First-principles data

| crystal | symmetry | system | functional | remark | result |
|---|---|---|---|---|---|
| intermetallic Re2Al | No. 139 | Re-on-Al antisite defect | PBEsol + defect scattering theory | not checked against measurements | residual resistivity in the dilute limit (averaged over directions) 21.0 μΩ cm per at.% |
| *CH2NH2 → *CH2NH + *H on the Co/Si-terminated CoSi(100) facet | - | - | r²SCAN+rVV10//rev-vdW-DF2 | the same calculation in rev-vdW-DF2 missed its lab check; the slab's lower magnetic state isn't used | activation barrier from the adsorbed reactant 1.44 eV |
| beta-gallium(III) oxide | - | N at the O position, net charge -1, at the O lattice position having 4 Ga atoms 1.87 to 2.07 Å away | r²SCAN | such values missed their lab check, which had only other elements | initial-state Ga 2p binding-energy shift from the perfect crystal (one atom 1.8 Å from the defect's centre) -0.75 eV; initial-state Ga 2p binding-energy shift from the perfect crystal (one atom 1.9 Å from the defect's centre) -0.66 eV; initial-state Ga 2p binding-energy shift from the perfect crystal (mean over 2 atoms 2.0 Å from the defect's centre) -0.71 eV |
| gas-phase reaction GaMe2(nBu) → GaMe2 + nBu | - | - | PBE0-D3(BJ) | - | Ga-C distance to the leaving ligand in the reactant 1.974 Å; total Wiberg-Mayer bond order to the leaving ligand 0.85; relaxed force constant of the bond that breaks 219 N/m; Bader charge on the leaving ligand in the reactant -0.42 e; electronic dissociation energy to unrelaxed fragments 342 kJ/mol |
| Lu dopant on the Al sublattice at the (11-20)-plane 180° domain wall in wurtzite AlN | - | armchair inversion domain boundary, defect charge state 0, one defect per 107 Å² of wall area, wall kept planar as it moves | r²SCAN+rVV10 | not checked against measurements | barrier for the wall to step through the defect (easier direction) 1.862 eV; barrier for the wall to step through the defect (harder direction) 1.862 eV; highest overall climb for the wall to pass the defect (easier direction) 2.138 eV; highest overall climb for the wall to pass the defect (harder direction) 2.138 eV; barrier for the same area of wall without the defect 2.042 eV |
| gaseous MoBr3⁺ | - | triplet, cation of: molybdenum tribromide | ωB97X-D3(BJ) | - | harmonic wavenumber (mode 1 of 6 in ascending order) 15 cm-1; harmonic wavenumber (mode 2 of 6 in ascending order) 29 cm-1; harmonic wavenumber (mode 3 of 6 in ascending order) 74 cm-1; harmonic wavenumber (mode 4 of 6 in ascending order) 284 cm-1; harmonic wavenumber (mode 5 of 6 in ascending order) 368 cm-1; harmonic wavenumber (mode 6 of 6 in ascending order) 390 cm-1 |
| gas-phase ion-pair formation e⁻ + BMe(OMe) → BMe⁺ + OCH3⁻ + e⁻ | - | - | ωB97M-V//ωB97X-D3(BJ) | not checked against measurements | thermochemical threshold energy at 0 K 11.87 eV |
| Si(100)-(2×1), with one OH and one H on each dimer, and every OH on the same side of the row, after replacing 0.8 OH per nm² by F | - | 1.18 nm² cell | r²SCAN+rVV10 | - | mean Bader charge (added F bonded to 1 Si) -0.89 e; mean F-Si bond length (added F bonded to 1 Si) 1.619 Å |
| SiH2F/RhSi(011) (MnP-type, Si-terminated, axes b < a < c) | - | - | optB88-vdW//rev-vdW-DF2 | the same calculation in rev-vdW-DF2 missed its lab check; some starts fell apart, so it may be short-lived | formation energy (against HF(g), SiH4(g) and H2(g)) -2.29 eV |
| alpha-quartz silicon dioxide | - | Al at the Si position complexed with C at the Si position, charge +1, spin 1, about C1 symmetry, nucleus: Al with 4 O at 1.68 to 1.81 Å, part of the defect, 3.56 Å from the atom with the most spin | HSE | - | quadrupole coupling eQVzz/h of ²⁷Al -12.6 MHz; field-gradient asymmetry η 0.75; net spin on the atom (in its Voronoi cell) -0.013 electrons; net s spin on the atom (in its PAW sphere) -0.003 electrons; net p spin on the atom (in its PAW sphere) -0.007 electrons; net d spin on the atom (in its PAW sphere) -0.004 electrons |
| hydrogen-terminated germanium (100)-(2×1) with one hydrogen atom at each end of every dimer | - | band of the umbrella of CH3 bonded to N (3 modes per cell) at the reacting site after the step Ge-H* + Hf(NEtMe)4 → Ge-Hf(NEtMe)3* + HNEtMe, lateral cell size 1.3 nm² | r²SCAN+rVV10 | the product may have lower forms | harmonic wavenumber of the band's lowest mode 1440 cm-1; harmonic wavenumber of the band's highest mode 1448 cm-1 |
| a-InGaZnO4 (cooling rate 3 K/ps) | - | O atom (bonded to 1 In, 1 Ga and 1 Zn; 2.79 Å from the defect) at an O vacancy holding one H (charge +1; as H on metal; the missing O was bonded to 2 Ga and 1 Zn; nearest metals Ga at 1.8 Å, Ga at 2.0 Å, Zn at 2.7 Å, Zn at 2.9 Å and Zn at 3.2 Å) | LAK on r²SCAN geometries | such values missed their lab check; a learned potential made the glass | quadrupole coupling C_Q of ¹⁷O -4.47 MHz |